Calculated properties

Task: estimate the Stillinger-Weber (force field) result for CdZn2S2Te [P3m1].
Answer: shear modulus (VRH average) 37.97 GPa, Young's modulus (Voigt–Reuss–Hill average) 98.83 GPa, elastic stiffness c11 152.9 GPa, elastic stiffness c12 65.45 GPa, elastic stiffness c13 48.37 GPa and elastic stiffness c33 124.2 GPa